rev-vdW-DF2 run on SiO₂(101) (α-cristobalite, 4.9 single silanols/nm²), band of the Si-O stretch of OH bonded to Ru and Si (one mode per cell) at the reacting site after the step O-Ru(C5H5)* + H2O → O-Ru(OH)* + CpH (earlier: RuCp2 binds at O-H and loses Cp as CpH), 1.6 nm² surface cell (remark: such values missed their lab check in r2SCAN+rVV10; the product may have lower forms) finished: harmonic wavenumber = 812 cm-1
r2SCAN+rVV10 run on pristine Mo(110) slab, band of the rock of CH3 bonded to N (the highest in wavenumber of 4 such; one mode per cell) at the reacting site before the step NMe2* → MeN=CH2* + H* (earlier: NMe2 is adsorbed alone), 1.1 nm² surface cell (remark: such values missed their lab check in r2SCAN+rVV10) finished: harmonic wavenumber = 1195 cm-1, harmonic wavenumber with D in place of H = 1061 cm-1
PBEsol at r2SCAN's lattice run on cubic Y₂O₃ (space group Ia-3, #206), Ge_Y–Si_Y, charge -2, C1 symmetry, local vibrational mode: the 3rd highest of 3, mainly a stretch of O-Si (remark: its lab check passed, but had no case like this) finished: harmonic wavenumber = 678 cm-1
r2SCAN+rVV10 run on pristine Ru(0001) slab, gain peak (mostly the C-H stretch of CH3 bonded to Ru and Si; the lower in wavenumber of 2 such) in the infrared difference spectrum (after less before, reacting groups only, field normal to the surface, 20 cm-1 line width) of the step SiHMe3 → SiMe3* + H*, 1.0 nm² surface cell (remark: such values missed their lab check in r2SCAN+rVV10; the product may have lower forms) finished: harmonic wavenumber = 2608 cm-1
r2SCAN+rVV10 run on aminated monoclinic HfO₂(001) with 3.8 bridging NH₂ and 3.8 bridging OH per nm², band of the bend of OH bonded to three Hf (mixed with the twist of NH2 bonded to two Hf; the lower in wavenumber of 2 such; one mode per cell) at the reacting site after the step N-H* + HfCl4 → N-HfCl3* + HCl, 1.1 nm² surface cell (remark: such values missed their lab check in r2SCAN+rVV10; the product may have lower forms) finished: harmonic wavenumber = 706 cm-1
rev-vdW-DF2 run on otherwise clean Si0.25Ge0.75(001)-2×1, band of the bend of SiH bonded to two Ge and Si (4 modes per cell) at the reacting site before the step H* + H* → H2(g) (at the two atoms of one dimer (Si-H and Si-H)), 2.5 nm² cell finished: harmonic wavenumber (intensity-weighted mean) = 580 cm-1
RPBE at r2SCAN's lattice run on α-Al₂O₃, C_O–Zr_Al, charge +1, C1 symmetry, local vibrational mode: the only one (remark: its lab check passed, but had no case like this; may lie within the host's longitudinal optical band) finished: harmonic wavenumber (80-site cell, one k-point) = 929 cm-1
r2SCAN+rVV10 run on β-Si₃N₄(0001) with surface densities of 6.0 nm⁻² for NH₂ and 6.0 nm⁻² for NH, band of the N-N stretch of NH2 bonded to N (one mode per cell) at the reacting site after the step N-MoF5* + N2H4 → N-MoF4(NHNH2)* + HF (earlier: MoF6 binds at N-H and loses F as HF; one surface proton had also moved), 1.5 nm² surface cell (remark: such values missed their lab check in r2SCAN+rVV10; the product may have lower forms) finished: harmonic wavenumber = 1207 cm-1
r2SCAN+rVV10 run on silicon (001) (clean, 2x1 reconstruction), band of the skeletal bend at C bonded to four Si (mixed with the motion of the slab's own bonds; symmetric Si-C stretch of C bonded to four Si; one mode per cell) at the reacting site after the step Si2H6(g) → Si2H5* + H* (at the two atoms of one dimer (bare Si and bare C)), 2.4 nm² surface cell (remark: the product may have lower forms) finished: harmonic wavenumber = 595 cm-1
rev-vdW-DF2 run on amorphous InGaZnO4 with 6.9 OH per nm², band of the O-H stretch of OH bonded to Ga (one mode per cell) at the reacting site before the step O-SiH3* + H2O → O-SiH2(OH)* + H2 (earlier: SiH3(NiPr2) binds at O-H and loses NiPr2 as HNiPr2), 1.2 nm² cell (remark: such values missed their lab check in r2SCAN+rVV10; one small patch, and a learned potential made the glass) finished: harmonic wavenumber = 3671 cm-1
DFT (r2SCAN) run on cubic CaF₂, point defect Hᵢ, charge +1, D2h symmetry, local vibrational mode: the 3rd highest of 3, a bend or wag of H across its bonds to F and F finished: harmonic wavenumber = 1011 cm-1, harmonic wavenumber (D in place of the defect's H) = 738 cm-1
RPBE at r2SCAN's lattice run on rutile GeO2 (space group P42/mnm), vacancy of Ge next to interstitial H, charge -3, Cs symmetry, local vibrational mode: the highest of 2, mainly a stretch of O-H finished: harmonic wavenumber = 3280 cm-1